P2 Zn3 (space group R-3c) was studied in PBEsol, where its calculated E_gap equals 0.00 eV. In experiments on P2 Zn3 (P42/nmc), the band gap is 1.5 eV (300 K, direct).
Within BEEF-vdW, C2 In2 Mn1 Mo3 (space group P3m1) is found to have a calculated E_gap of 0.00 eV.
Zr3Ni4Ge4 (space group Immm) (+2.4% biaxial strain in the (001) plane) was studied in PBEsol, where its calculated E_gap equals 0.00 eV.
Within LC-ωPBE, Cd2 O8 Sn1 Ti2 (space group C2/m) is found to have a calculated E_gap of 9.76 eV.